Computed values

HSE12s run on trigonal HfZrBiSb in P-3m1 finished: density of electronic states g(E) within roughly 0.2 eV on either side of the Fermi level = 0.290 states/eV per atom
AM05 run on Ti2TaSi2 in P4/mbm, (101) surface, 9.0 Å film finished: density of electronic states g(E) within roughly 0.2 eV on either side of the Fermi level = 0.702 states/eV per atom
DFT-LDA run on 1T-titanium disulfide in P-3m1 finished: density of electronic states g(E) within roughly 0.2 eV on either side of the Fermi level = 0.180 states/eV per atom, average Fermi velocity = 2.866 10⁵ m/s
DFT (PBEsol) run on tetragonal Ru3Pt5(110) surface in P4/mmm, 9.6 Å thick film (remark: doubtful) finished: density of electronic states g(E) within roughly 0.2 eV on either side of the Fermi level = 1.378 states/eV per atom
DFT (PBEsol) run on tetragonal NaAlSi(100) surface in P4/nmm, 12.3 Å thick film finished: density of electronic states g(E) within roughly 0.2 eV on either side of the Fermi level = 0.108 states/eV per atom
PBEsol+SOC run on TiV2Mn in Immm finished: density of electronic states g(E) within roughly 0.2 eV on either side of the Fermi level = 1.036 states/eV per atom
HISS run on orthorhombic Hf2TiMoN2(010) surface in Amm2, 3.7 Å thick film finished: density of electronic states g(E) within roughly 0.2 eV on either side of the Fermi level = 0.402 states/eV per atom
DFT (PBEsol) run on hexagonal ThNiAl(10-10) surface in P-62m, 12.0 Å thick film finished: density of electronic states g(E) within roughly 0.2 eV on either side of the Fermi level = 0.703 states/eV per atom
HSE12 run on Ti3ZnAl in Cmcm finished: density of electronic states g(E) within roughly 0.2 eV on either side of the Fermi level = 0.624 states/eV per atom
DFT (r2SCAN) run on Cr3Co, (001) slab, approx. thickness: 8 Å, orientation: {110} (parent cubic basis), substitution: Ni for outermost Co (remark: doubtful) finished: density of electronic states g(E) within roughly 0.2 eV on either side of the Fermi level = 0.895 states/eV per atom, spin polarization near the Fermi level = 29.11 %, largest local magnetic moment (spin contribution) = 2.893 μB
vdW-DF-cx run on L21 ScAu2Al(110) surface, 11.5 Å thick film finished: density of electronic states g(E) within roughly 0.2 eV on either side of the Fermi level = 0.506 states/eV per atom
vdW-DF run on tetragonal LaHf2Ir2(100) surface in I4/mmm, 8.9 Å thick film finished: density of electronic states g(E) within roughly 0.2 eV on either side of the Fermi level = 1.201 states/eV per atom
DFT (r2SCAN) run on tetragonal Hf2Au3(110) surface in P4/nmm, 9.9 Å thick film finished: density of electronic states g(E) within roughly 0.2 eV on either side of the Fermi level = 0.439 states/eV per atom
hybrid DFT (HSE06) run on tetragonal Au6CuIn2(001) surface in P42/mnm, 4.0 Å thick film (remark: doubtful) finished: density of electronic states g(E) within roughly 0.2 eV on either side of the Fermi level = 0.393 states/eV per atom
HSEsol run on monoclinic Sb5Se5S2(100) surface in C2/m, 13.1 Å thick film finished: density of electronic states g(E) within roughly 0.2 eV on either side of the Fermi level = 0.161 states/eV per atom
r2SCAN+SOC run on tetragonal Sc5Ru4Au(101) surface in P4/mmm, 9.4 Å thick film finished: density of electronic states g(E) within roughly 0.2 eV on either side of the Fermi level = 0.703 states/eV per atom
DFT (r2SCAN) run on orthorhombic SrAuGa2Sn(100) surface in Imm2, 6.5 Å thick film (remark: doubtful) finished: density of electronic states g(E) within roughly 0.2 eV on either side of the Fermi level = 0.560 states/eV per atom
DFT-LDA run on Ca2AlSi, (010) slab, ~11 Å thick, indexed on the ordered crystal's axes, outermost Ca replaced by Zr finished: density of electronic states g(E) within roughly 0.2 eV on either side of the Fermi level = 1.074 states/eV per atom
DFT-LDA run on tetragonal TaW6(001) surface in I4/mmm, 11.1 Å thick film finished: density of electronic states g(E) within roughly 0.2 eV on either side of the Fermi level = 1.014 states/eV per atom
DFT (r2SCAN) run on TiTa4Mo5 in P4/mmm, (101) surface, 9.4 Å film (remark: doubtful) finished: density of electronic states g(E) within roughly 0.2 eV on either side of the Fermi level = 0.855 states/eV per atom
DFT (r2SCAN) run on AlB2-type yttrium diboride(10-11) surface, 20.5 Å thick film finished: density of electronic states g(E) within roughly 0.2 eV on either side of the Fermi level = 0.288 states/eV per atom
MS-B86bl run on orthorhombic AgSn5 in Cmmm finished: density of electronic states g(E) within roughly 0.2 eV on either side of the Fermi level = 0.478 states/eV per atom
DFT (r2SCAN) run on orthorhombic MoNi2(001) surface in Cmcm, 6.2 Å thick film finished: density of electronic states g(E) within roughly 0.2 eV on either side of the Fermi level = 0.792 states/eV per atom
optB88-vdW run on MgScAu2Si2 in P-6m2, (11-20) surface, 8.4 Å film finished: density of electronic states g(E) within roughly 0.2 eV on either side of the Fermi level = 0.435 states/eV per atom
DFT-LDA run on tetragonal Mg3Sc4Al(110) surface in P4/mmm, 7.4 Å thick film finished: density of electronic states g(E) within roughly 0.2 eV on either side of the Fermi level = 1.313 states/eV per atom
DFT-LDA run on monoclinic Ni3AgSn2Sb(010) surface in Cm, 4.1 Å thick film finished: density of electronic states g(E) within roughly 0.2 eV on either side of the Fermi level = 0.740 states/eV per atom
DFT (r2SCAN) run on Zr4PtCu in P4/mmm, (110) surface, 4.6 Å film finished: density of electronic states g(E) within roughly 0.2 eV on either side of the Fermi level = 1.127 states/eV per atom
DFT (r2SCAN) run on CuZnBi in F-43m finished: density of electronic states g(E) within roughly 0.2 eV on either side of the Fermi level = 0.305 states/eV per atom, average Fermi velocity = 10.66 10⁵ m/s
DFT (r2SCAN) run on orthorhombic MnFeGe(010) surface in Pmmn, 5.7 Å thick film finished: density of electronic states g(E) within roughly 0.2 eV on either side of the Fermi level = 0.511 states/eV per atom, spin polarization near the Fermi level = -13.68 %, largest local magnetic moment (spin contribution) = 4.047 μB
r2SCAN+SOC run on hexagonal Ti4InGeN2(11-20) surface in P-6m2, 6.0 Å thick film finished: density of electronic states g(E) within roughly 0.2 eV on either side of the Fermi level = 0.526 states/eV per atom
BLYP run on Ti3AuAl2 in Cmmm finished: density of electronic states g(E) within roughly 0.2 eV on either side of the Fermi level = 1.040 states/eV per atom
DFT (PBEsol) run on trigonal CoNiCu2(11-20) surface in P3m1, 7.4 Å thick film finished: density of electronic states g(E) within roughly 0.2 eV on either side of the Fermi level = 0.973 states/eV per atom, spin polarization near the Fermi level = -57.49 %, largest local magnetic moment (spin contribution) = 1.867 μB